First-principles data

MgScCo2Ni2 (Imm2) | PBEsol | total magnetic moment per atom 0.4 Bohr magnetons per atom
calcium disulfide (CaS2) (I4/mcm) | r²SCAN | Debye temperature from elastic constants 446.0 K